Computed values

Compound  Symmetry  Case  Method  Result
Al4CaNi2Sc  Amm2  -  r2SCAN  volume 16.9 Å³/atom
NiTa2Te6  C2/m  -  r²SCAN+rVV10  field gradient Vzz (Ni) -8.10 ×10²¹ V/m²; field gradient's asymmetry (Ni) 0.22; quadrupole coupling size (Ni) 31.7 MHz; highest NQR line (Ni) 16.0 MHz; field gradient Vzz (Ta) 7.43 ×10²¹ V/m²; field gradient's asymmetry (Ta) 0.28
LaCuMnSe3  P21/m  -  r²SCAN shifted to the HSE06 gap  refractive index at long wavelengths 2.85; electronic permittivity 8.11; refractive index at 589 nm 3.23; birefringence at long wavelengths 0.112; birefringence at 589 nm 0.086; onset of direct absorption at 1 per μm 1.94 eV
KCuTcCl6  P-31c  -  r²SCAN+rVV10  energy of formation -1.24 eV/atom
AuAlSe2  P42/m  -  r²SCAN+rVV10  electrons per atom (filled shells, Au 5d) 9.6; band centre from the valence band top (filled shells, Au 5d) -2.47 eV; electrons per atom (filled shells, Al 3p) 1.7; electrons per atom (filled shells, Se 4p) 4.5; band centre from the valence band top (filled shells, Se 4p) -2.53 eV
Cs2SbHCl6  Cm  -  r²SCAN + SOC  r2SCAN gap with the coupling 3.27 eV
O4PuTh  R-3m  -  r2SCAN  energy of formation -3.87 eV/atom
Cl3FeH4N  P1  -  r²SCAN+U+rVV10  energy above hull 0.0 meV/atom; density 2.38 g/cm³
Ag2RhY3  Cmmm  -  r2SCAN  width of hyperbolic range 0.00 eV; mean interband ε2 from 800 to 2500 nm 19
Fr2ScTe3  Cmcm  -  r²SCAN+rVV10  colour CIELAB (L*) 49; colour CIELAB (a*) 6; colour CIELAB (b*) -7; colour CIELAB (C*) 9
BiGaO6W  P-31c  -  r2SCAN  energy of formation -1.96 eV/atom
Bi2NaO6Sb  R3  121Sb Mössbauer spectrum  r2SCAN  isomer shift against InSb (Sb) 7.63 mm/s; quadrupole coupling (Sb) -0.77 mm/s; field gradient Vzz (Sb) 1.76 ×10²¹ V/m²; field gradient's asymmetry (Sb) 0.00
Au5InSb2  P2_1/m  -  r2SCAN  calculated band gap 0.00 eV
AgPSe4  P-1  -  r²SCAN+rVV10  electrons per atom (filled shells, Ag 4d) 9.5; band centre from the valence band top (filled shells, Ag 4d) -4.75 eV; electrons per atom (filled shells, P 3p) 2.9; electrons per atom (filled shells, Se 4p) 4.4; band centre from the valence band top (filled shells, Se 4p) -2.47 eV
SbS8Cl3  P-1  -  r²SCAN+rVV10  electrons per atom (filled shells, Sb 5s) 1.9; band centre from the valence band top (filled shells, Sb 5s) -7.64 eV; electrons per atom (filled shells, Sb 5p) 2.1; electrons per atom (filled shells, S 3p) 4.1; electrons per atom (filled shells, Cl 3p) 5.4; band centre from the valence band top (filled shells, Cl 3p) -2.46 eV
Co2CuNNi  P4/mmm  -  r2SCAN  interband ε2 (3 eV) 9.9; interband ε2 (5 eV) 10